Simulation summary

At the r²SCAN+rVV10 level, cation-codoped polar orthorhombic Hf0.5Zr0.5O2 containing Al (6.25% of cation sites) and W (3.12% of cation sites) (stress-free, one quasi-random Zr15Hf14Al2WO64 cell) shows an average Born effective charge of Al of 3.45 e, an average Born effective charge of Hf of 5.24 e, an average Born effective charge of Zr of 5.31 e, an average Born effective charge of W of 6.75 e and an average Born effective charge of O of -2.60 e.